{"formula": "In4NPAs2", "sg": "#6", "case": "O replacing P, substituted fraction x = 1/4", "xc": "BLYP", "remark": "doubtful: it includes the strain energy of another functional's geometry", "energy of substitution [eV]": -1.7}
{"formula": "VAu3", "sg": "#59", "case": "Ta replacing vanadium, substituted fraction x = 1/8", "xc": "PBEsol", "energy of substitution [eV]": -0.3}